DFT-PBE gives a neutral arsenic-on-bismuth antisite defect (AsBi) (site 2 of 7) in AsBi7Se4 (P3m1) (36-atom cell) (remark: doubtful) a D(E) averaged from about 0.4 eV below to about 0.4 eV above EF of 0.453 states/eV per atom. DFT-PBEsol predicts that a neutral Al-on-Ga antisite in AuGaAl (I-4m2) (under +4.5% of biaxial strain in the (001) plane, 24-atom cell) has a D(E) averaged from about 0.4 eV below to about 0.4 eV above EF of 0.299 states/eV per atom. DFT-PBEsol gives As2BaPd2 (P2/m) a D(E) averaged from about 0.4 eV below to about 0.4 eV above EF of 0.444 states/eV per atom. DFT-PBE predicts that germanium at the gallium position (GeGa) (4-fold site) in Ga7Pt3 (Im-3m) (1 in 28) has a D(E) averaged from about 0.4 eV below to about 0.4 eV above EF of 0.225 states/eV per atom. optB86b-vdW predicts that CdPbTe2 (R-3m) has a D(E) averaged from about 0.4 eV below to about 0.4 eV above EF of 0.159 states/eV per atom. PBE+D3(BJ) predicts that tellurium at the selenium position (TeSe) (next to 3 Mo) in MoS2Se2Ta (P3m1) (1 in 8) has a D(E) averaged from about 0.4 eV below to about 0.4 eV above EF of 0.357 states/eV per atom. DFT-PBE predicts that gallium at the silicon position (GaSi) (site 3 of 4) in ordered Hf0.5Ti0.5Si2 (Amm2) (25% Ga) has a D(E) averaged from about 0.4 eV below to about 0.4 eV above EF of 0.303 states/eV per atom. DFT (r2SCAN) gives cesium at the rubidium position (CsRb) in Laves phase Bi2Rb (1 in 8) (remark: doubtful) a D(E) averaged from about 0.4 eV below to about 0.4 eV above EF of 0.414 states/eV per atom. DFT-PBE predicts that HfTaV4 (R-3m) (remark: doubtful) has a D(E) averaged from about 0.4 eV below to about 0.4 eV above EF of 1.458 states/eV per atom. DFT-PBEsol gives tantalum at the niobium position (TaNb) in cubic Laves phase Cr2Nb (25% Ta) (remark: doubtful) a D(E) averaged from about 0.4 eV below to about 0.4 eV above EF of 0.996 states/eV per atom. DFT-PBE predicts that C2HfTa (R-3m) has a D(E) averaged from about 0.4 eV below to about 0.4 eV above EF of 0.273 states/eV per atom. SCAN predicts that Ta2VN3 (P-6) (under -2.25% of biaxial strain in the (0001) plane) (remark: doubtful) has a D(E) averaged from about 0.4 eV below to about 0.4 eV above EF of 0.186 states/eV per atom.